Simulation summary

Ca4Pd2Ga3 (C2/m) / r²SCAN / resistivity–mean free path product along the worst axis: 30.2 ×10⁻¹⁶ Ω m²